{"compound": "PbSnSeTe", "space_group": "R3m", "method": "PET-OMAD-S (machine-learned potential)", "lowest ω_opt(Γ) (< 0 if imaginary) [1/cm]": 39.27}
{"compound": "tetragonal Nb1 O6 Pb2 Zr1", "space_group": "P4mm, no. 99", "method": "DFT (PBEsol)", "DOS within ~0.2 eV of E_F [states/eV per atom]": 0.436}